Computed values

DFT-r2SCAN run on SrMg4Ir2 (P42/mnm) finished: colour parameter L* = 80, redness (a*) = -1, CIELAB b* = 1, chroma in the CIE L*a*b* colour space = 1
DFT-r2SCAN run on DyNiGe (Pnma) finished: colour parameter L* = 72, redness (a*) = 2, CIELAB b* = 3, chroma in the CIE L*a*b* colour space = 4